DFT results

## Ba₂Pt₃, thin (110)-oriented layer, ≈7-Å-thick layer
DFT-r2SCAN results
electronic DOS in a window of about ±0.2 eV centered on the Fermi energy: 0.476 states/eV per atom

## Au₂Cu₃ in #166, (0001) facet, 7.1 Å thick layer
HSE12 results
remark: doubtful
electronic DOS in a window of about ±0.2 eV centered on the Fermi energy: 0.143 states/eV per atom

## Hf₂Zr₂C₃ in #2
DFT-r2SCAN results
electronic DOS in a window of about ±0.2 eV centered on the Fermi energy: 0.320 states/eV per atom

## Ni₂CuAl₅ in #160, (112̄0) facet, 4.2 Å thick layer
HSE03 results
electronic DOS in a window of about ±0.2 eV centered on the Fermi energy: 0.511 states/eV per atom

## TiCuSb in #139, (001) facet, 20.1 Å thick layer
WC results
electronic DOS in a window of about ±0.2 eV centered on the Fermi energy: 0.683 states/eV per atom

## Co₂Pt₃Cu in #123
PBEsol+SOC results
electronic DOS in a window of about ±0.2 eV centered on the Fermi energy: 0.937 states/eV per atom
maximum spin magnetic moment on a single atom: 1.900 Bohr magnetons
largest single-atom μ_orb (magnitude): 0.087 Bohr magnetons

## Sc₃Hf₂ZrN₆ in #12, (010) facet, 4.8 Å thick layer
DFT-r2SCAN results
electronic DOS in a window of about ±0.2 eV centered on the Fermi energy: 0.513 states/eV per atom

## BaRh₂In in #166
DFT-PBEsol results
electronic DOS in a window of about ±0.2 eV centered on the Fermi energy: 0.762 states/eV per atom
Fermi-surface average of v_F: 3.547 10⁵ m/s
Voigt–Reuss–Hill shear modulus: 27.76 GPa
E_Hill: 73.34 GPa
elastic stiffness constant C11: 174.5 GPa
elastic stiffness constant C12: 84.75 GPa

## MgY₅Sc₄ in #123, (110) facet, 9.7 Å thick layer
DFT-PBEsol results
electronic DOS in a window of about ±0.2 eV centered on the Fermi energy: 2.140 states/eV per atom

## Ba₃Au in #166, (112̄0) facet, 11.5 Å thick layer
DFT-PBEsol results
electronic DOS in a window of about ±0.2 eV centered on the Fermi energy: 1.263 states/eV per atom

## Sc₃GeS₂, thin (001)-oriented layer, approx. thickness: 11 Å, orientation: {110} (parent cubic basis), substitution: Al for outermost Sc
DFT-HSE06 results
electronic DOS in a window of about ±0.2 eV centered on the Fermi energy: 0.322 states/eV per atom

## Cr₄Al in #87, (110) facet, 13.6 Å thick layer
rMGGAC results
electronic DOS in a window of about ±0.2 eV centered on the Fermi energy: 0.574 states/eV per atom